DFT results

According to r2SCAN+rVV10, tetragonal Br5Cs3Pd (#127) has an electron density of states mass of 13 m_e, an effective density of conduction states at 300 K of 1.2e+21 per cm³, a distance to the next conduction band of 0.00 eV, a hole mass of 4.6 m_e, a hole density of states mass of 11 m_e and an effective density of valence states at 300 K of 8.7e+20 per cm³.

At the r2SCAN level, monoclinic AgCuF3 (#15) shows an electron density of states mass of 11 m_e, an effective density of conduction states at 300 K of 8.6e+20 per cm³, a distance to the next conduction band of its spin of 0.00 eV, a hole mass of 5.6 m_e, a hole density of states mass of 14 m_e and an effective density of valence states at 300 K of 1.3e+21 per cm³.

According to r2SCAN, trigonal HfInNbO6 (#163) has an electron density of states mass of 1.5 m_e, an effective density of conduction states at 300 K of 4.7e+19 per cm³, a distance to the next conduction band of 0.52 eV, a hole mass of 2.7 m_e, a hole density of states mass of 8.3 m_e and an effective density of valence states at 300 K of 6e+20 per cm³.

At the r2SCAN level, monoclinic Na2O4SiZn (#7) shows an electron density of states mass of 0.44 m_e, an effective density of conduction states at 300 K of 7.2e+18 per cm³, a distance to the next conduction band of 3.17 eV, a hole mass of 5.2 m_e, a hole density of states mass of 9.9 m_e and an effective density of valence states at 300 K of 7.8e+20 per cm³.

According to r2SCAN+rVV10, orthorhombic Cl3Sb (#62) has an electron density of states mass of 1.4 m_e, an effective density of conduction states at 300 K of 4.3e+19 per cm³, a distance to the next conduction band of 0.00 eV, a hole mass of 2.5 m_e, a hole density of states mass of 3.7 m_e and an effective density of valence states at 300 K of 1.8e+20 per cm³.

According to r2SCAN, orthorhombic K3O7PuSi2 (#63) has an electron density of states mass of 0.63 m_e, an effective density of conduction states at 300 K of 1.3e+19 per cm³, a distance to the next conduction band of its spin of 0.02 eV, a distance to the conduction bottom of the other spin of 0.07 eV, a hole density of states mass of 27 m_e and an effective density of valence states at 300 K of 3.6e+21 per cm³.

At the r2SCAN level, orthorhombic GaHS2 (#33) shows an electron density of states mass of 0.71 m_e, an effective density of conduction states at 300 K of 1.5e+19 per cm³, a distance to the next conduction band of 0.13 eV, a hole mass of 1.6 m_e, a hole density of states mass of 2.1 m_e and an effective density of valence states at 300 K of 7.5e+19 per cm³.

According to r2SCAN+U, orthorhombic Ba2MnO6Ta (#62) has an electron density of states mass of 3.7 m_e, an effective density of conduction states at 300 K of 1.8e+20 per cm³, a distance to the next conduction band of its spin of 0.00 eV, a hole mass of 1.3 m_e, a hole density of states mass of 1.4 m_e and an effective density of valence states at 300 K of 4e+19 per cm³.